Simulation summary

A-type La2O3, N-vacancy pair (N_O–V_O), charge 0, spin 1/2, on the O site with 6 La at a mean 2.73 Å and the O site with 4 La at a mean 2.39 Å, about Cs symmetry, nucleus: La with 6 O at 2.30 to 2.71 Å, 3.91 Å from the atom with the most spin, mean of 2 alike / DD-PBE0 on HSE06 geometries (remark: the isotropic part lacks core polarization) / isotropic ¹³⁹La hyperfine coupling a 139 MHz / axial ¹³⁹La hyperfine coupling b (A∥ = a + 2b) 23.2 MHz